Calculations on the etch step (*Ge)GeF3 + HF(g) + H2O(g) → *GeH + GeF4(g) + H2O(g) (HF breaking the last Ge-Ge back bond, with H2O as the proton's relay; once the site has reacted with 2 HF) on Ge(100)-(2×1):H with one H per dimer atom (cell area 1.28 nm²) with HSE06-D3(BJ)//r2SCAN+rVV10 (remark: not checked against measurements) yield a co-adsorption energy of both molecules before reaction (negative if bound) of -0.95 eV.

With RPBE + defect scattering theory, we obtain for W on Nb's site in Al3Nb (space group I4/mmm) (D022 structure) (remark: not checked against measurements; only the initial slope, as a whole at.% may add far less; may not be converged with the cell's size; spin-orbit coupling would change it) a residual resistivity in the dilute limit (averaged over directions) of 19.8 μΩ cm per at.%.

With LC-ωPBE-D3(BJ)/SMD//B3LYP-D4 with no outer waters, we obtain for the ligand exchange reaction [Hg(H$_{2}$O)$_{6}$]²⁺ + C$_{3}$H$_{4}$N$_{2}$ → [Hg(C$_{3}$H$_{4}$N$_{2}$)(H$_{2}$O)$_{5}$]²⁺ + H$_{2}$O in water (ligand, in any protonation state: imidazole) (remark: the same calculation in ωB97M-V/SMD missed its lab check; the method's mean absolute error on like measurements is 8.8 log units) a log10 of the binding constant at 25 °C of 9.4.

Calculations on Al(C$_{2}$H$_{5}$)F* dissociation into AlF* and C$_{2}$H$_{5}$* on the Al/Co-terminated CoAl(110) surface with harmonic transition-state theory on rev-vdW-DF2 (remark: this method missed its lab check on barriers) yield a log10 of the forward rate constant in s⁻¹ (200 °C) of 9.6, a log10 of the forward rate constant in s⁻¹ (300 °C) of 10.0, a log10 of the forward rate constant in s⁻¹ (400 °C) of 10.3 and a log10 of the backward rate constant in s⁻¹ (300 °C, per site at unit coverages) of 8.0.

Calculations on an O atom (neighbours Ga at 1.83 Å (which has 4 O), Ga at 1.88 Å (3 O), In at 2.09 Å (5 O); 3.16 Å from the defect) at an O vacancy (charge +1; the missing O was bonded to 2 Ga and 2 Zn; nearest metals Ga at 1.7 Å, Zn at 2.1 Å, Zn at 2.3 Å, Ga at 2.6 Å and Zn at 3.5 Å) in InGaZnO$_{4}$ in a low-density amorphous state at 5.24 g/cm³ with LAK on r2SCAN geometries (remark: a learned potential made the glass; the structure isn't a minimum in HSE06; this form is never the stable one in HSE06) yield a net s spin on the atom (in its PAW sphere) of 0.004 electrons and a net p spin on the atom (in its PAW sphere) of 0.043 electrons.

With rev-vdW-DF2 on r2SCAN+rVV10 geometries, we obtain for a single F atom interacting with a free-standing graphene sheet with one C vacancy (remark: barely checked against measurements) a binding energy (at its deepest site, against the free atom, positive if bound) of 4.91 eV and an energy relative to ½ F2 (at its deepest site) of -3.74 eV.

With r2SCAN+rVV10, we obtain for layered hexagonal phase of AlN containing calcium at 4.17% and zirconium at 4.17% of the cation sites, constrained to stay flat (fully relaxed Al$_{44}$Ca$_{2}$Zr$_{2}$N$_{48}$ supercell, one special quasi-random structure) a volume per cation site of 20.31 Å³ and a c/a ratio of 1.260.

Calculations on polar orthorhombic (Pca21) Hf0.5Zr0.5O2 with Sr on 6.25% of the cation sites and compensating vacancies on 3.12% of the O sites ((001) film at -2% biaxial strain, one quasi-random Hf15Zr15Sr2O62 cell, single domain, axis 1 the long one and 3 along the polarization as counted from fluorite) with DFT (r2SCAN) (remark: not checked against measurements) yield a piezoelectric constant e31 of -0.70 C/m², a piezoelectric constant e32 of -1.92 C/m², a piezoelectric constant e15 of -0.09 C/m² and a piezoelectric constant e24 of 0.62 C/m².

With hybrid DFT (HSE06), we obtain for H migration by the interstitial mechanism in MgO (space group Fm-3m) (path: the lowest for long-range travel, charge +1) (remark: a rival form or path lies close; not checked against measurements) a lowest principal value of the saddle's elastic dipole less the ground state's orientation average (positive if it expands the crystal) of -6.4 eV, a middle principal value of the saddle's elastic dipole less the ground state's orientation average (positive if it expands the crystal) of -2.4 eV and a highest principal value of the saddle's elastic dipole less the ground state's orientation average (positive if it expands the crystal) of 7.4 eV.

Calculations on an F atom (bonded to Si of the surface; accepting an H bond from O) of reacted F2 (split into F (on Si) and HF (with H from the slab, with no bond to the surface)) on (0001) surface of 4H-SiC with every top-layer Si atom terminated by a single OH (adsorbate coverage of 1.02 per nm²) with r2SCAN on r2SCAN+rVV10 geometries (remark: an idealized termination; other products may be lower) yield a Bader charge of F (ground state) of -0.84 e, a Bader charge of F (with the core hole, counting its charge) of -0.04 e and an adsorbate's gain of Bader electrons with the core hole (which overstates the charge transfer) of 0.19.

Calculations on an O atom (bonded to 3 In and 1 Zn; 3.40 Å from the defect) at interstitial H (charge +1; as a hydroxyl; nearest metals In at 2.6 Å, In at 2.7 Å, In at 2.8 Å, Ga at 2.8 Å and In at 2.9 Å) in amorphous In-Ga-Zn oxide (In:Ga:Zn = 3:1:2) with HSE06 on r2SCAN geometries (remark: such values missed their lab check; a learned potential made the glass) yield a quadrupole coupling C_Q of ¹⁷O of 1.89 MHz.

With transition-state theory on optB88-vdW//r2SCAN+rVV10, we obtain for the reaction Ru(cymene)(chd) → Ru(cymene)* + chd (Ru(cymene)(chd) = (1,3-cyclohexadiene)(p-cymene)ruthenium) on (3 NH$_{2}$ + 1 NH$_{3}$) per 4 top Al atoms on AlN(0001) (1.00 nm² supercell, gas pressure 10 Pa) (remark: r2SCAN+rVV10 missed its lab check on sticking probabilities; a lower path may exist; an upper limit; crowded by its periodic images; from a constrained structure, not a true saddle; the polar slab has an unscreened field; with estimated vibrations) a Arrhenius activation energy of the reaction from the adsorbed state (250 °C) of 2.71 eV and a log10 of the rate constant of the reaction from the adsorbed state in s⁻¹ (250 °C) of -14.2.